Ti substituting for Zr in Zr2Pd9Cu (P4/mmm) (1 in 4) was studied in r2SCAN, where its lattice parameter a equals 3.957 Å, its length of lattice vector c equals 11.67 Å, its average of the 12 shortest interatomic distances from the doping site equals 2.769 Å and its change in average atomic volume equals -1.334 %. The point defect Sn_Pd⁰ in Au2PdSn2 (C2/c) (supercell size: 30 atoms) was studied in r2SCAN, where its density of states within about 0.4 eV of the Fermi energy equals 0.339 states/eV per atom. Within HSE03, HfO (P-62m) is found to have a volume of 12.4 A^3/atom. Within r2SCAN, the (100) surface of Pt7SnSb2 (I4/mmm) (4.0 Å film) is found to have a density of states within about 0.2 eV of the Fermi energy of 0.506 states/eV per atom. AgAlRuTi (100) (I-4m2) (7.5 Å thick film) was studied in r2SCAN, where its mean nearest-neighbour distance equals 2.539 Å, its height difference between the highest and lowest nuclei in the film equals 6.048 Å and its shortest interatomic contact equals 2.407 Å. A neutral P vacancy (site 2 of 3) in GaAl5P3As3 (Pm) (24-atom cell) was studied in PBEsol, where its calculated widest band gap in the vicinity of the Fermi level equals 0.298 eV and its calculated ε(lowest unoccupied) − ε(highest occupied) equals 0.000 eV. Within TM, PtTa4 (100) (I4/m) (10.6 Å thick film) is found to have a density of states within about 0.2 eV of the Fermi energy of 0.784 states/eV per atom. Within HSE06+D3(BJ), a freestanding sheet of ordered ReS1.5Se0.5 (P-1) (thickness 1 layer) is found to have a calculated minimum direct energy gap of 1.909 eV.